First-principles data

ZnFe₄TiSi₂ (100) surface [P4/mmm] by r²SCAN -> surface energy 1.96 J m-2
GaInS₃ (101̄) surface [Cc] by r²SCAN+rVV10 -> surface energy 0.60 J m-2
WAlCN [P63mc], (10-12) surface by r²SCAN (remark: may be polar) -> surface energy 2.98 J m-2
GaInV₆ (100) surface [Pm3̄] by r²SCAN -> surface energy 1.99 J m-2